DFT results

| formula | space group | system | theory | remark | defect formation energy [eV] |
|---|---|---|---|---|---|
| triclinic ordered Ge$_{0.9375}$Si$_{0.0625}$ | P1, no. 1 | neutral missing Ge atom (site 11 of 15), 32-atom cell, Ge-rich | hybrid DFT (HSE06) | doubtful: it includes the strain energy of another functional's geometry | 2.9 |
| rhombohedral KB$_{2}$SbO$_{6}$ | R$\bar{3}$, no. 148 | neutral Cu interstitial, 40-atom cell, from the pure elements | DFT (r2SCAN) | - | 3.6 |
| MgTl2SiTe4 | I-42m | neutral Si vacancy, 32-atom cell, from the pure elements | AM05 | doubtful: it includes the strain energy of another functional's geometry | 2.3 |
| monoclinic InAl$_{4}$As$_{3}$Sb$_{2}$ | Cm, no. 8 | neutral As on the Al site (next to 2 As and 2 Sb), 30-atom cell, from the pure elements | MACE-MPA-0 (machine-learned potential) | - | 1.4 |
| In5AlAs3Sb3 | P3m1 | neutral As vacancy (site 2 of 3), 36-atom cell, from the pure elements | PET-OMat-S (machine-learned potential) | - | 2.0 |
| trigonal SrGeV$_{2}$O$_{8}$ | P$\bar{3}$, no. 147 | neutral missing O atom (1-fold site), 36-atom cell, from the pure elements | DFT-PBEsol | - | 4.4 |
| orthorhombic Au$_{13}$Ag$_{3}$ | Amm2, no. 38 | neutral missing Au atom (site 1 of 7), 32-atom cell, Au-rich | MS0 | doubtful: it includes the strain energy of another functional's geometry | 0.8 |
| tetragonal Fr$_{2}$PtH$_{4}$ | I4/mmm, no. 139 | neutral missing Pt atom, 28-atom cell, from the pure elements | PET-MAD-S 1.6 (machine-learned potential) | - | 4.7 |
| rhombohedral Ga$_{3}$N$_{2}$P | R3, no. 146 | neutral missing N atom (site 2 of 2), 24-atom cell, from the pure elements | hybrid DFT (HSE06) | doubtful: it includes the strain energy of another functional's geometry | 2.3 |
| tetragonal BaPt$_{2}$Ga$_{2}$ | P4/nmm, no. 129 | neutral missing Ga atom (5-fold site), 30-atom cell, from the pure elements | PET-MAD-S 1.6 (machine-learned potential) | - | 1.8 |
| monoclinic PbSnSSe | P2/m, no. 10 | neutral missing Se atom, 32-atom cell, from the pure elements | hybrid DFT (HSE06) | doubtful: it includes the strain energy of another functional's geometry | 1.7 |
| trigonal Sr$_{3}$ZrFe$_{2}$O$_{9}$ | P$\bar{3}$m1, no. 164 | neutral missing Fe atom, 45-atom cell, from the pure elements | r2SCAN+rVV10 | doubtful: it includes the strain energy of another functional's geometry | 7.3 |
| RhCo3 | P63/mmc | neutral H interstitial, 24-atom cell, Co-rich | PET-OMat-S (machine-learned potential) | - | 0.0 |
| monoclinic Ca$_{3}$Ir$_{2}$Si$_{4}$ | C2/m, no. 12 | neutral Ir self-interstitial, 27-atom cell, from the pure elements | PET-MAD-S 1.6 (machine-learned potential) | - | 1.4 |
| orthorhombic Ni$_{5}$Si$_{2}$ | Cccm, no. 66 | neutral missing Ni atom (13-fold site), 28-atom cell, Si-rich | hybrid DFT (HSE06) | doubtful: it includes the strain energy of another functional's geometry | 0.6 |
| orthorhombic ordered Mg$_{0.75}$Zn$_{0.25}$O | Imm2, no. 44 | neutral missing Zn atom, 32-atom cell, from the pure elements | PET-OMat-S (machine-learned potential) | - | 5.0 |
| rhombohedral BaPb$_{2}$I$_{6}$ | R$\bar{3}$m, no. 166 | neutral missing Ba atom, 36-atom cell, from the pure elements | HSE06+D3(BJ) | doubtful: it includes the strain energy of another functional's geometry | 8.7 |
| cubic CaYRhPd | F$\bar{4}$3m, no. 216 | neutral Pd on the Ca site, 32-atom cell, from the pure elements | DFT (r2SCAN) | - | 0.8 |
| hexagonal Mg$_{2}$TaAlB$_{8}$ | P6/mmm, no. 191 | neutral Mg on the Al site, 48-atom cell, from the pure elements | DFT-PBEsol | - | 0.1 |
| Ti2SbS | R3m | neutral Sb vacancy, 52-atom cell, from the pure elements | DFT (LDA) | doubtful: it includes the strain energy of another functional's geometry | 2.4 |
| WMoSi2 | P4mm | neutral Mo-on-W antisite, 32-atom cell, from the pure elements | DFT-PBEsol | - | -0.3 |
| rhombohedral Ag$_{2}$PbSnCl$_{6}$ | R3, no. 146 | neutral missing Cl atom (site 1 of 2), 30-atom cell, from the pure elements | r2SCAN+rVV10 | - | 3.2 |
| monoclinic Ga$_{4}$Al$_{3}$P$_{2}$As$_{5}$ | Cm, no. 8 | neutral As on the Ga site (site 4 of 4), 42-atom cell, from the pure elements | DFT-PBEsol | - | 2.1 |
| trigonal In$_{2}$GaSb$_{3}$ | P3m1, no. 156 | neutral missing Sb atom (site 3 of 6), 36-atom cell, from the pure elements | rMS-RPBEl | doubtful: it includes the strain energy of another functional's geometry | 2.2 |